Calculated properties

Formula	Space group	Case	Theory	Remark	Isotropic ²⁷Al hyperfine coupling a [MHz]	Axial ²⁷Al hyperfine coupling b (A∥ = a + 2b) [MHz]
wurtzite aluminum nitride	P63mc, no. 186	Ni atom occupying an Al lattice site, charge +1, spin 1, about C3v symmetry, nucleus: Al with 4 N at 1.88 to 1.90 Å, 3.14 Å from the atom with the most spin, mean of 6 alike	PBEsol on HSE06 geometries	may be spin-contaminated; the isotropic part lacks core polarization	3.37	1.08